Computed values

At the RPBE on rescaled r²SCAN geometries level, an unsupported nanowire of diameter 0.44 nm with its axis along [001], made of tetragonal Al3Hf in I4/mmm, tetragonal (D0₂₂ structure, 8 atoms per repeat, Al6Hf2) (remark: partly reconstructed from the ideal cut) shows a density of states at the Fermi level of 0.334 states/(eV atom).

At the HSE06 level, an O atom (bonded to 2 Si at 1.62 to 1.64 Å with an angle of 131°; 4.7 Å from the defect's centre; 0.9 Å into the amorphous SiO2 from the Si0.75Ge0.25/SiO2 interface at the channel's upper face) at a Si vacancy with added 4 H (charge 0; 3.0 Å into the Si0.75Ge0.25 from the Si0.75Ge0.25/SiO2 interface at the channel's upper face) in a stack of HfO2/SiO2/Si0.75Ge0.25(001) (channel strained to Si) (remark: one small model of the interface; the alloy is an ordered stand-in) shows an intrinsic-atomic-orbital (IAO) charge of O (ground state) of -0.91 e.

At the HSE06//r²SCAN+rVV10 level, the (001) surface of monoclinic WO3, bare at first, then loaded with 1.8 HBr per nm² (surface area of 1.08 nm² per cell) shows a shift of the vacuum level from the unmodified surface (against the potential deep in the slab) of -0.01 eV.

According to r2SCAN, a complex of a B atom occupying a Si lattice site and a Mg atom occupying a Si lattice site (BSi–MgSi) in β-Si3N4 in P63/m, hexagonal (charge-state-specific ground-state geometry) (remark: the supercell may bias an open shell's anisotropy; not checked against measurements) has a slope of the formation energy with tensile biaxial strain in the (001) plane (charge 0) of -322 meV/%, a slope of the formation energy with tensile strain under uniaxial stress along [100] (charge 0, minimum over orientations) of -138 meV/% and a slope of the formation energy with tensile strain under uniaxial stress along [100] (charge 0, maximum over orientations) of -26 meV/%.

At the r²SCAN+rVV10 level, Ca-doped monoclinic Hf0.5Zr0.5O2 (P21/c) with Ca on 6.25% of cation sites and charge-compensating vacancies on 3.12% of O sites (epitaxially strained to the (001) plane of the polar phase at +2% biaxial strain, in its own lowest-energy orientation, single Hf15Zr15Ca2O62 SQS) (remark: not checked against measurements) shows an energy relative to the polar Pca21 film of -53.4 meV per formula unit.

At the DD-PBE0 on r²SCAN+rVV10 geometries level, rutile-type TiO2 with 1 In and 1 P substituted on the Ti sublattice per 16-formula-unit cell (space group Cm, lowest-energy configuration sampled, fully relaxed at zero pressure) (remark: not checked against measurements) shows a calculated band gap of 3.09 eV.

According to RPBE//rev-vdW-DF2, H transfer from adsorbed CH2CCH2 to the Mo/Si-terminated tetragonal MoSi2(110) surface to give CH2CCH* and H* has an activation barrier from the adsorbed reactant of 0.64 eV and an energy of the transition state relative to the gas-phase reactant of -0.74 eV.

According to HISS + transition-state theory with a kT/h prefactor, a regular Al–Sn bond near the a-Al2O3/SnO(001) interface (0.7 Å into the SnO from interface 1, total charge 0, reaction: Al-Sn + HCl → Al-Cl + H-Sn) (remark: one path at one site in one model; not checked against measurements) has a log10 of the zero-point-corrected forward rate per second (at 125 °C) of -2.0, a log10 of the zero-point-corrected forward rate per second (at 400 °C) of 4.3, a log10 of the zero-point-corrected reverse rate per second (at 125 °C) of 3.4 and a log10 of the zero-point-corrected reverse rate per second (at 400 °C) of 7.5.

At the r2SCAN level, Si-site Ni at the (113) twin boundary in the C54 phase of TiSi2 (Si-site substitution at a distance of 1.8 Å from the boundary plane, 0.72 nm² per solute atom, lattice parameters ordered a < b < c) (remark: not checked against measurements) shows a segregation energy from a substitutional site in bulk TiSi2 (negative if bound) of -0.70 eV.

According to harmonic transition-state theory on optB88-vdW//rev-vdW-DF2, the surface reaction Hf(NH3)Br_ads → Hf(NH3)_ads + Br_ads on HfN(100), Hf/N termination (remark: the same calculation in rev-vdW-DF2 missed its lab check on barriers) has a log10 of the forward rate constant in s⁻¹ (200 °C) of 7.1, a log10 of the forward rate constant in s⁻¹ (300 °C) of 8.0 and a log10 of the forward rate constant in s⁻¹ (400 °C) of 8.6.

According to r2SCAN, an O atom (neighbours Ga at 1.83 Å (which has 4 O), In at 2.07 Å (6 O), In at 2.17 Å (4 O), In at 2.37 Å (6 O); 3.84 Å from the defect) at an O vacancy holding one H (charge -1; as H on metal; the missing O was bonded to 2 In and 2 Zn; nearest metals Zn at 1.7 Å, Zn at 2.0 Å, In at 2.3 Å, In at 2.4 Å and Ga at 3.5 Å) in In-Ga-Zn oxide (amorphous, 5:1:3 metal atomic ratio) (remark: not checked against measurements; a learned potential made the glass; it may ionize in a larger cell; metals trap two of the electrons, and in HSE06 such forms are almost never as stable as charge +1; without the cell's charged background, about 0.2 eV higher per unit of positive charge; with the core hole its sign may differ) has an initial-state O 1s binding-energy shift (relative to its element's mean in the defect-free film) of -0.03 eV and an initial-state O 1s binding-energy shift (relative to the same atom without the defect) of -0.19 eV.

According to LAK with a full core hole on r²SCAN geometries, an O atom (neighbours Ga at 2.07 Å (which has 4 O), In at 2.16 Å (4 O), In at 2.18 Å (5 O), Zn at 2.18 Å (5 O); 2.15 Å from the defect) at an O vacancy (charge 0; the missing O was bonded to 2 In and 1 Ga; nearest metals In at 1.6 Å, Ga at 1.7 Å, In at 2.4 Å, Zn at 3.3 Å and In at 3.6 Å) in In-Ga-Zn oxide (amorphous, 5:1:6 metal atomic ratio) (remark: such values missed their lab check; a learned potential made the glass; it may ionize in a larger cell) has a shift of the onset of the O K-edge absorption (relative to the same atom without the defect) of -0.20 eV and a shift of the centroid of the O K-edge absorption (relative to the same atom without the defect) of -0.43 eV.